{"compound": "monoclinic ordered Hf0.5Zr0.5O2", "space_group": "P21/c, monoclinic", "method": "r2SCAN", "first-neighbor distance r(Hf–O) [angstrom]": 2.09, "first-neighbor distance r(Zr–O) [angstrom]": 2.10}
{"compound": "hexagonal GdK3Si2O7", "space_group": "P63/mcm, hexagonal", "method": "r2SCAN", "first-neighbor distance r(Si–O) [angstrom]": 1.62, "first-neighbor distance r(Gd–O) [angstrom]": 2.28, "first-neighbor distance r(K–O) [angstrom]": 2.76}
{"compound": "Na2TiGeO5", "space_group": "P4/nmm", "method": "r2SCAN", "first-neighbor distance r(Ti–O) [angstrom]": 1.71, "first-neighbor distance r(Ge–O) [angstrom]": 1.75, "first-neighbor distance r(Na–O) [angstrom]": 2.29}
{"compound": "La3FeO7", "space_group": "Cmcm", "method": "r2SCAN+U", "first-neighbor distance r(Fe–O) [angstrom]": 1.88, "first-neighbor distance r(La–O) [angstrom]": 2.30}
{"compound": "monoclinic Ho3NdS6", "space_group": "P21/m, monoclinic", "method": "r2SCAN", "first-neighbor distance r(Ho–S) [angstrom]": 2.64, "first-neighbor distance r(Nd–S) [angstrom]": 2.90}
{"compound": "monoclinic Ca4YO10B3", "space_group": "Cm, monoclinic", "method": "r2SCAN", "first-neighbor distance r(B–O) [angstrom]": 1.37, "first-neighbor distance r(Y–O) [angstrom]": 2.21, "first-neighbor distance r(Ca–O) [angstrom]": 2.31}
{"compound": "cubic ZrMgF6", "method": "r2SCAN", "first-neighbor distance r(Mg–F) [angstrom]": 1.98, "first-neighbor distance r(Zr–F) [angstrom]": 2.01}
{"compound": "trigonal CoMgTeO6", "space_group": "P-31c, trigonal", "method": "r2SCAN+U", "first-neighbor distance r(Co–O) [angstrom]": 1.87, "first-neighbor distance r(Te–O) [angstrom]": 1.92, "first-neighbor distance r(Mg–O) [angstrom]": 2.13}
{"compound": "tetragonal Sr2Ba2P2O", "space_group": "I4/mmm, tetragonal", "method": "r2SCAN+rVV10", "first-neighbor distance r(Sr–O) [angstrom]": 2.43, "first-neighbor distance r(Ba–O) [angstrom]": 2.90, "first-neighbor distance r(Sr–P) [angstrom]": 3.26}
{"compound": "InTaO4", "space_group": "Pnc2", "method": "r2SCAN", "first-neighbor distance r(Ta–O) [angstrom]": 1.90, "first-neighbor distance r(In–O) [angstrom]": 2.11}
{"compound": "orthorhombic LaSi3N5", "space_group": "P212121, orthorhombic", "method": "r2SCAN", "first-neighbor distance r(Si–N) [angstrom]": 1.68, "first-neighbor distance r(La–N) [angstrom]": 2.43}
{"compound": "cubic Li4Be3As3O12Cl", "space_group": "P-43n, cubic", "method": "r2SCAN", "first-neighbor distance r(Be–O) [angstrom]": 1.63, "first-neighbor distance r(As–O) [angstrom]": 1.69, "first-neighbor distance r(Li–O) [angstrom]": 1.96, "first-neighbor distance r(Li–Cl) [angstrom]": 2.44}
{"compound": "rhombohedral Dy4Ba3O9", "space_group": "R32, rhombohedral", "method": "r2SCAN", "first-neighbor distance r(Dy–O) [angstrom]": 2.21, "first-neighbor distance r(Ba–O) [angstrom]": 2.65}
{"compound": "tetragonal MoLaO4", "space_group": "P4/nbm, tetragonal", "method": "r2SCAN+U", "first-neighbor distance r(Mo–O) [angstrom]": 1.86, "first-neighbor distance r(La–O) [angstrom]": 2.51}
{"compound": "alpha-AlLi3H6", "method": "r2SCAN", "first-neighbor distance r(Al–H) [angstrom]": 1.73, "first-neighbor distance r(Li–H) [angstrom]": 1.89}
{"compound": "Cu2ScO4", "space_group": "C2/c", "method": "r2SCAN", "first-neighbor distance r(Cu–O) [angstrom]": 1.82, "first-neighbor distance r(Sc–O) [angstrom]": 2.20}